Simulation summary

Au1 K1 O2 (Cmcm) / r²SCAN / mean net atomic charge of K from Bader analysis 0.86 e / mean net atomic charge of Au from Bader analysis 1.08 e / mean net atomic charge of O from Bader analysis -0.97 e
Ag1 S4 Sr1 Ta1 (P2_1/m) / r2SCAN+rVV10 / mean net atomic charge of Ag from Bader analysis 0.46 e / mean net atomic charge of Sr from Bader analysis 1.57 e / mean net atomic charge of Ta from Bader analysis 2.05 e / mean net atomic charge of S from Bader analysis -1.02 e
As1 La1 Se1 (Pnma) / r2SCAN+rVV10 / mean net atomic charge of La from Bader analysis 1.75 e / mean net atomic charge of As from Bader analysis -0.54 e / mean net atomic charge of Se from Bader analysis -1.21 e
Cl6 Hf1 Te4 (P-1) / r2SCAN+rVV10 / mean net atomic charge of Hf from Bader analysis 2.49 e / mean net atomic charge of Te from Bader analysis 0.39 e / mean net atomic charge of Cl from Bader analysis -0.67 e
C13H13F3N2O4S (P-1) / r2SCAN+rVV10 / mean net atomic charge of C from Bader analysis 0.40 e / mean net atomic charge of H from Bader analysis 0.10 e / mean net atomic charge of O from Bader analysis -1.34 e / mean net atomic charge of N from Bader analysis -1.31 e / mean net atomic charge of S from Bader analysis 3.52 e / mean net atomic charge of F from Bader analysis -0.68 e
PbBi2Nb2O9 (I4/mmm) / r²SCAN / mean net atomic charge of Pb from Bader analysis 1.47 e / mean net atomic charge of Bi from Bader analysis 1.99 e / mean net atomic charge of Nb from Bader analysis 2.88 e / mean net atomic charge of O from Bader analysis -1.25 e
ZnCrP2O7 (P21/c) / r2SCAN+U / mean net atomic charge of Zn from Bader analysis 1.45 e / mean net atomic charge of Cr from Bader analysis 1.57 e / mean net atomic charge of P from Bader analysis 3.89 e / mean net atomic charge of O from Bader analysis -1.54 e
Ta2Al4C5 (R-3m) / r²SCAN / mean net atomic charge of Ta from Bader analysis 1.97 e / mean net atomic charge of Al from Bader analysis 2.39 e / mean net atomic charge of C from Bader analysis -2.70 e
NiGaCr4Se8 (F-43m) / r²SCAN / mean net atomic charge of Ni from Bader analysis 0.51 e / mean net atomic charge of Ga from Bader analysis 1.09 e / mean net atomic charge of Cr from Bader analysis 1.25 e / mean net atomic charge of Se from Bader analysis -0.83 e
C24H24CuN6O14S2 (P-1) / r2SCAN+rVV10 / mean net atomic charge of N from Bader analysis -0.98 e / mean net atomic charge of H from Bader analysis 0.35 e / mean net atomic charge of Cu from Bader analysis 1.18 e / mean net atomic charge of C from Bader analysis 0.55 e / mean net atomic charge of O from Bader analysis -1.24 e / mean net atomic charge of S from Bader analysis 0.26 e
Cu1 Se2 Zn1 (P3m1) / r²SCAN / mean net atomic charge of Cu from Bader analysis 0.52 e / mean net atomic charge of Zn from Bader analysis 0.80 e / mean net atomic charge of Se from Bader analysis -0.66 e
Gd2 O7 Si2 (P4_12_12) / r²SCAN / mean net atomic charge of Gd from Bader analysis 2.22 e / mean net atomic charge of Si from Bader analysis 3.32 e / mean net atomic charge of O from Bader analysis -1.58 e
Mn1 Pd1 Rh1 Zn1 (F-43m) / r²SCAN / mean net atomic charge of Mn from Bader analysis 0.88 e / mean net atomic charge of Rh from Bader analysis -0.68 e / mean net atomic charge of Pd from Bader analysis -0.61 e / mean net atomic charge of Zn from Bader analysis 0.41 e
Ni4 Si1 Sm1 (Cmmm) / r²SCAN / mean net atomic charge of Sm from Bader analysis 1.54 e / mean net atomic charge of Ni from Bader analysis -0.40 e / mean net atomic charge of Si from Bader analysis 0.05 e
Ba3 Bi2 O9 Sc1 (P-3m1) / r²SCAN / mean net atomic charge of Ba from Bader analysis 1.60 e / mean net atomic charge of Bi from Bader analysis 2.40 e / mean net atomic charge of Sc from Bader analysis 2.10 e / mean net atomic charge of O from Bader analysis -1.30 e
Zr6RhPt (I4/mmm) / r²SCAN / mean net atomic charge of Zr from Bader analysis 0.65 e / mean net atomic charge of Rh from Bader analysis -1.63 e / mean net atomic charge of Pt from Bader analysis -1.97 e
As1 In1 Ni2 (Pbcm) / r²SCAN / mean net atomic charge of Ni from Bader analysis -0.12 e / mean net atomic charge of In from Bader analysis 0.46 e / mean net atomic charge of As from Bader analysis -0.22 e
Mn3 Pt12 Sc1 (P4/mmm) / r²SCAN / mean net atomic charge of Sc from Bader analysis 1.72 e / mean net atomic charge of Mn from Bader analysis 1.12 e / mean net atomic charge of Pt from Bader analysis -0.42 e
SrAl2Sn2 (I4/mmm) / r²SCAN / mean net atomic charge of Sr from Bader analysis 1.42 e / mean net atomic charge of Al from Bader analysis 0.47 e / mean net atomic charge of Sn from Bader analysis -1.18 e
Nb1 O6 Sr2 W1 (Fm-3m) / r2SCAN+U / mean net atomic charge of Sr from Bader analysis 1.65 e / mean net atomic charge of Nb from Bader analysis 2.76 e / mean net atomic charge of W from Bader analysis 2.16 e / mean net atomic charge of O from Bader analysis -1.37 e
Na1 Np1 O6 Sr2 (P2_1/c) / r²SCAN / mean net atomic charge of Na from Bader analysis 0.88 e / mean net atomic charge of Sr from Bader analysis 1.64 e / mean net atomic charge of Np from Bader analysis 2.86 e / mean net atomic charge of O from Bader analysis -1.17 e
Co5 Ga2 Ti1 (I4/mmm) / r²SCAN / mean net atomic charge of Ti from Bader analysis 1.38 e / mean net atomic charge of Co from Bader analysis -0.34 e / mean net atomic charge of Ga from Bader analysis 0.16 e
In1 La2 Pt3 Zn4 (P-4m2) / r²SCAN / mean net atomic charge of La from Bader analysis 1.63 e / mean net atomic charge of Pt from Bader analysis -1.35 e / mean net atomic charge of Zn from Bader analysis 0.15 e / mean net atomic charge of In from Bader analysis 0.20 e
Mn1 Se4 Sn1 Tl2 (I-42m) / r2SCAN+rVV10 / mean net atomic charge of Tl from Bader analysis 0.57 e / mean net atomic charge of Mn from Bader analysis 1.11 e / mean net atomic charge of Sn from Bader analysis 1.25 e / mean net atomic charge of Se from Bader analysis -0.88 e
C10H22O4SeSn2 (P-1) / r2SCAN+rVV10 / mean net atomic charge of Sn from Bader analysis 1.84 e / mean net atomic charge of H from Bader analysis 0.04 e / mean net atomic charge of C from Bader analysis 0.04 e / mean net atomic charge of O from Bader analysis -1.29 e / mean net atomic charge of Se from Bader analysis 0.23 e
Np1 O6 Rb1 Sr2 (P2_1/c) / r²SCAN / mean net atomic charge of Rb from Bader analysis 0.85 e / mean net atomic charge of Sr from Bader analysis 1.63 e / mean net atomic charge of Np from Bader analysis 2.89 e / mean net atomic charge of O from Bader analysis -1.17 e
Cu2 F8 Zn1 (P4/mcc) / r²SCAN / mean net atomic charge of Cu from Bader analysis 1.60 e / mean net atomic charge of Zn from Bader analysis 1.59 e / mean net atomic charge of F from Bader analysis -0.60 e
ScPd2Cu3 (C2/c) / r²SCAN / mean net atomic charge of Sc from Bader analysis 1.62 e / mean net atomic charge of Pd from Bader analysis -0.69 e / mean net atomic charge of Cu from Bader analysis -0.08 e
Cm4SiS3 (I4/mmm) / r²SCAN / mean net Bader charge per curium atom 1.51 e / mean net atomic charge of Si from Bader analysis -1.69 e / mean net atomic charge of S from Bader analysis -1.45 e
Ba2 Ni1 O6 U1 (Fm-3m) / r2SCAN+U / mean net atomic charge of Ba from Bader analysis 1.60 e / mean net atomic charge of Ni from Bader analysis 1.36 e / mean net atomic charge of U from Bader analysis 2.89 e / mean net atomic charge of O from Bader analysis -1.24 e
TlV2O6 (C2/m) / r²SCAN / mean net atomic charge of Tl from Bader analysis 1.37 e / mean net atomic charge of V from Bader analysis 2.28 e / mean net atomic charge of O from Bader analysis -0.99 e
Cs1 Gd2 Li1 O4 (Cmcm) / r²SCAN / mean net atomic charge of Cs from Bader analysis 0.78 e / mean net atomic charge of Li from Bader analysis 0.88 e / mean net atomic charge of Gd from Bader analysis 2.07 e / mean net atomic charge of O from Bader analysis -1.45 e